First-principles data

Crystal  Case  Method  Remark  Result
interstitial O in amorphous In-Zn oxide (In:Zn = 5:1)  at a site where it rests at charge 0 as a peroxide ion, with O bonded to In at 2.11 Å, In at 2.27 Å, and O bonded to Zn at 2.15 Å, In at 2.23 Å, In at 2.23 Å  r²SCAN  a learned potential made the glass; not checked against measurements, and a related check on crystals missed; the RPA puts such levels lower in energy; one site in one model  trap depth Ec − Et (0/2-) 0.25 eV
(O2)_i in amorphous In–Ga–Zn–O (In:Ga:Zn = 10:1:1)  at a site beside a void where it rests at charge 0 as a triplet O2 molecule, with O bonded to Zn at 2.32 Å, and O bonded to no metal  r²SCAN  a learned potential made the glass; not checked against measurements, and a related check on crystals missed; one site in one model  trap depth Ec − Et (0/-) 0.19 eV
O-site F dopant in amorphous InGaZnO (In/Ga/Zn = 1/4/1)  at an O site originally bonded to Ga at 1.81 Å, Ga at 1.91 Å, In at 2.12 Å  DD-PBE0  a learned potential made the glass; not checked against measurements; one site in one model  trap depth Ec − Et (+/-) -0.40 eV
O_i in amorphous InGaZnO4 generated with a cooling rate of 270 K/ps  at a site where it rests at charge 0 as a peroxide ion, with O bonded to In at 2.17 Å, In at 2.23 Å, In at 2.24 Å, and O bonded to Ga at 1.90 Å, In at 2.25 Å  HSE06 (relaxed in HSE06)  a learned potential made the glass; not checked against measurements, and a related check on crystals missed; the RPA puts such levels lower in energy; one site in one model  trap depth Ec − Et (0/2-) 1.09 eV
amorphous gallium zinc oxide (Ga:Zn = 1:5 in atomic ratio) with interstitial oxygen  at a site where it rests at charge 0 as a peroxide ion, with O bonded to Zn at 1.93 Å, Zn at 2.08 Å, and O bonded to Zn at 1.94 Å, Zn at 1.98 Å  HSE  a learned potential made the glass; not checked against measurements, and a related check on crystals missed; a single hole may be bound too weakly; one site in one model; includes a lasting rearrangement of the glass; a lower form of another sort isn't counted  trap depth Ec − Et (-/2-) 1.89 eV; trap level Et − Ev (-/2-) 0.62 eV
amorphous In2O3 with an O vacancy  180-atom sample no. 3  HSE06 (relaxed in HSE06)  a learned potential made the glass; not checked against measurements; the RPA puts such levels lower in energy  depth of the thermodynamic transition level ε(+2/0) below the CBM, using the most stable site for each charge -0.54 eV
F_O defect in a-In-Ga-O (In/Ga = 1/2)  mean over sites  HSE  a learned potential made the glass; not checked against measurements; some sites trap no further electrons; some of its traps are shallow in r2SCAN, and may ionise in a larger cell  trap depth Ec − Et (+/-) -0.52 eV
oxygen vacancy in amorphous In–Ga–O (In:Ga = 1:1)  180-atom sample no. 1  r²SCAN  a learned potential made the glass; not checked against measurements; the RPA puts such levels lower in energy; corrected for the glass's own relaxation  depth of the thermodynamic transition level ε(+2/0) below the CBM, using the most stable site for each charge -0.52 eV
O-site N dopant in amorphous InGaZnO (In/Ga/Zn = 2/2/1)  at an O site originally bonded to Ga at 1.86 Å, Ga at 1.92 Å, In at 2.17 Å  HSE  a learned potential made the glass; not checked against measurements, and a related check on crystals missed; a single hole may be bound too weakly; one site in one model  trap depth Ec − Et (+/0) 1.20 eV; trap depth Ec − Et (0/-) 1.02 eV; trap level Et − Ev (+/0) 1.27 eV; trap level Et − Ev (0/-) 1.46 eV
interstitial O in a non-crystalline In-Ga-Zn mixed oxide (In:Ga:Zn = 2:1:2 by moles of metal)  at a site where it rests at charge 0 as a peroxide ion, with O bonded to Ga at 2.12 Å, In at 2.23 Å, and O bonded to Ga at 1.94 Å, Zn at 1.97 Å  DD-PBE0  a learned potential made the glass; not checked against measurements, and a related check on crystals missed; one site in one model  trap depth Ec − Et (0/2-) 1.04 eV; trap level Et − Ev (0/2-) 2.18 eV
interstitial O in amorphous Ga-Zn oxide (Ga:Zn = 1:1)  at a site where it rests at charge 0 as a peroxide ion, with O bonded to Zn at 2.02 Å, Ga at 2.04 Å, Zn at 2.25 Å, and O bonded to Zn at 1.99 Å, Zn at 2.02 Å  DD-PBE0  a learned potential made the glass; not checked against measurements, and a related check on crystals missed; one site in one model  trap depth Ec − Et (0/2-) 2.01 eV; trap level Et − Ev (0/2-) 2.42 eV
(O2)_i in amorphous In–Ga–Zn–O (In:Ga:Zn = 3:1:2)  at a site beside a void where it rests at charge 0 as a triplet O2 molecule, with O bonded to no metal, and O bonded to no metal  r²SCAN  a learned potential made the glass; not checked against measurements, and a related check on crystals missed; one site in one model; includes a lasting rearrangement of the glass  trap depth Ec − Et (0/-) 0.99 eV
amorphous gallium zinc oxide (Ga:Zn = 5:1 in atomic ratio) with interstitial oxygen  at a site where it rests at charge 0 as a peroxide ion, with O bonded to Ga at 1.94 Å, Ga at 2.03 Å, and O bonded to Ga at 1.91 Å, Ga at 2.08 Å  HSE06 (relaxed in HSE06)  a learned potential made the glass; not checked against measurements, and a related check on crystals missed; the RPA puts such levels lower in energy; one site in one model  trap depth Ec − Et (0/2-) 1.82 eV
V_O in amorphous In-Ga-Zn-O (In:Ga:Zn = 1:3:2 at. ratio)  168-atom sample no. 5  HSE06 (relaxed in HSE06)  a learned potential made the glass; not checked against measurements; the RPA puts such levels lower in energy  depth of the thermodynamic transition level ε(+2/0) below the CBM, using the most stable site for each charge 0.20 eV
O-site N dopant in amorphous InGaZnO (In/Ga/Zn = 1/2/1)  at an O site originally bonded to Ga at 1.84 Å, Zn at 1.92 Å, In at 2.10 Å  r²SCAN  a learned potential made the glass; not checked against measurements, and a related check on crystals missed; the RPA puts such levels lower in energy; one site in one model; includes a lasting rearrangement of the glass  trap depth Ec − Et (+/-) 0.85 eV
interstitial O in a non-crystalline In-Ga-Zn mixed oxide (In:Ga:Zn = 2:3:1 by moles of metal)  at a site where it rests at charge 0 as a peroxide ion, with O bonded to Ga at 1.94 Å, In at 2.12 Å, and O bonded to Ga at 2.00 Å, In at 2.61 Å  HSE06 (relaxed in HSE06)  a learned potential made the glass; not checked against measurements, and a related check on crystals missed; the RPA puts such levels lower in energy; one site in one model; includes a lasting rearrangement of the glass  trap depth Ec − Et (0/2-) 1.50 eV
O-site N dopant in amorphous InGaZnO (In/Ga/Zn = 1/1/4)  at an O site originally bonded to Zn at 1.87 Å, Zn at 1.92 Å, Zn at 1.93 Å, In at 2.24 Å  r²SCAN  a learned potential made the glass; not checked against measurements, and a related check on crystals missed; the RPA puts such levels lower in energy; one site in one model; in a larger cell the conduction band may take its electrons  trap depth Ec − Et (+/-) 0.46 eV
N on O's site in amorphous In-Ga-Zn oxide (In:Ga:Zn = 3:1:1)  at an O site originally bonded to In at 2.06 Å, In at 2.06 Å, In at 2.17 Å  HSE  a learned potential made the glass; not checked against measurements, and a related check on crystals missed; the RPA puts such levels lower in energy; one site in one model  trap depth Ec − Et (+/-) 0.51 eV
V_O in amorphous In-Ga-Zn-O (In:Ga:Zn = 4:2:3 at. ratio)  mean over sites  HSE06 (relaxed in HSE06)  a learned potential made the glass; not checked against measurements; the RPA puts such levels lower in energy; leaves out sites that trap nothing, so probably too deep for the whole film; some of its traps are shallow in r2SCAN, and may ionise in a larger cell  trap depth Ec − Et (2+/0) -0.18 eV; depth of the ε(+2/0) transition level below the CBM, after any downhill hop at each charge -0.36 eV
F_O defect in a-In-Zn-O (In/Zn = 1/2)  at an O site originally bonded to Zn at 1.88 Å, In at 2.03 Å, In at 2.05 Å  HSE06 (relaxed in HSE06)  a learned potential made the glass; not checked against measurements; one site in one model  trap depth Ec − Et (+/-) -0.41 eV
O_i in amorphous Ga2O3  at a site where it rests at charge 0 as a peroxide ion, with O bonded to Ga at 1.95 Å, Ga at 2.10 Å, and O bonded to Ga at 1.93 Å, Ga at 2.01 Å  HSE06 (relaxed in HSE06)  a learned potential made the glass; not checked against measurements, and a related check on crystals missed; the RPA puts such levels lower in energy; one site in one model  trap depth Ec − Et (0/2-) 1.62 eV
Si_N defect in a freestanding h-BN monolayer  -  rev-vdW-DF2  the conduction band edge is a weakly bound state; such values missed their lab check  trap depth Ec − Et (+/0) 4.56 eV; trap depth Ec − Et (0/-) 1.99 eV
interstitial O in a non-crystalline In-Ga-Zn mixed oxide (In:Ga:Zn = 1:1:2 by moles of metal)  at a site where it rests at charge 0 as a peroxide ion, with O bonded to Ga at 1.97 Å, Ga at 2.05 Å, and O bonded to Ga at 1.92 Å, Zn at 1.95 Å  r²SCAN  a learned potential made the glass; not checked against measurements, and a related check on crystals missed; a single hole may be bound too weakly; one site in one model; includes a lasting rearrangement of the glass  trap depth Ec − Et (0/-) 0.44 eV; trap depth Ec − Et (-/2-) 0.85 eV; trap level Et − Ev (0/-) 0.93 eV; trap level Et − Ev (-/2-) 0.52 eV
Cl_O defect in a-In-Ga-O (In/Ga = 1/5)  at an O site originally bonded to Ga at 1.87 Å, Ga at 1.89 Å, In at 2.13 Å  HSE  a learned potential made the glass; not checked against measurements; one site in one model; includes a lasting rearrangement of the glass  trap depth Ec − Et (+/-) -0.34 eV
interstitial O2 molecule in a-InGaO with In:Ga = 3:1  at a site beside a void where it rests at charge 0 as a triplet O2 molecule, with O bonded to In at 2.64 Å, and O bonded to no metal  HISS  a learned potential made the glass; not checked against measurements, and a related check on crystals missed; one site in one model  trap depth Ec − Et (0/2-) 0.79 eV; trap depth Ec − Et (0/-) 1.03 eV; trap depth Ec − Et (-/2-) 0.56 eV
Cl on O's site in amorphous In-Ga-Zn oxide (In:Ga:Zn = 2:1:1)  at an O site originally bonded to Ga at 1.87 Å, Zn at 2.00 Å, In at 2.06 Å, Zn at 2.09 Å  DD-PBE0  a learned potential made the glass; not checked against measurements; one site in one model; may include the glass's own relaxation  trap depth Ec − Et (+/-) -0.28 eV
interstitial O in amorphous Ga-Zn oxide (Ga:Zn = 1:2)  at a site where it rests at charge 0 as a peroxide ion, with O bonded to Zn at 1.97 Å, Zn at 2.04 Å, Zn at 2.20 Å, and O bonded to Zn at 2.01 Å, Ga at 2.20 Å, Zn at 2.50 Å  DD-PBE0  a learned potential made the glass; not checked against measurements, and a related check on crystals missed; one site in one model; includes a lasting rearrangement of the glass  trap depth Ec − Et (0/2-) 1.40 eV; trap level Et − Ev (0/2-) 2.63 eV
F_O defect in a-In-Ga-O (In/Ga = 2/1)  at an O site originally bonded to Ga at 1.85 Å, In at 2.07 Å, In at 2.11 Å  HSE  a learned potential made the glass; not checked against measurements; one site in one model; may include the glass's own relaxation  trap depth Ec − Et (+/-) -1.16 eV
O-site F dopant in amorphous InGaZnO (In/Ga/Zn = 2/1/3)  at an O site originally bonded to Zn at 1.89 Å, In at 2.05 Å, In at 2.12 Å  HISS  a learned potential made the glass; not checked against measurements; one site in one model; includes a lasting rearrangement of the glass  trap depth Ec − Et (+/-) -0.77 eV
interstitial H in a non-crystalline In-Ga-Zn mixed oxide (In:Ga:Zn = 3:2:1 by moles of metal)  174-atom sample no. 3  HISS  a learned potential made the glass; not checked against measurements  (+1/-1) transition level below the conduction band minimum (most stable site for each charge state, hydride only for charge -1) -0.73 eV; depth of the thermodynamic transition level ε(+1/-1) below the CBM, using the most stable site for each charge -0.56 eV
N_O defect in a-In-Zn-O (In/Zn = 1/3)  at an O site originally bonded to Zn at 1.96 Å, Zn at 1.96 Å, Zn at 2.00 Å, Zn at 2.05 Å  HSE06 (relaxed in HSE06)  a learned potential made the glass; not checked against measurements, and a related check on crystals missed; the RPA puts such levels lower in energy; one site in one model  trap depth Ec − Et (+/-) 0.98 eV
oxygen vacancy in amorphous In–Zn–O (In:Zn = 1:5)  150-atom sample no. 4  HSE06 (relaxed in HSE06)  a learned potential made the glass; not checked against measurements; the RPA puts such levels lower in energy; corrected for the glass's own relaxation  depth of the thermodynamic transition level ε(+2/0) below the CBM, using the most stable site for each charge -0.49 eV